DFT results

| compound | system | method | remark | binding energy offset of the titanium 2p3/2 photoemission peak from the substrate's own peak [eV] |
|---|---|---|---|---|
| clean (001) face of TiSi2 in the C54 structure | surface Ti atom (bonded to H and 8 Si; 0.1 Å below the adsorbate-free surface's top heavy atom) beside reacted HCl (split into Cl (on Ti) and H (on Si and Ti)), θ = 0.64 nm⁻² | PBEsol ΔSCF on r2SCAN+rVV10 geometries | its lab check passed, but had no case like this; the thin slab distorts; the surface is metastable, as it has a lower form; includes a rearrangement of the slab; other products may be lower | 0.45 |